Calculated properties

The (001) surface of TaMo (Cmmm) was studied in r2SCAN+rVV10, where its specific surface energy equals 3.26 J m-2.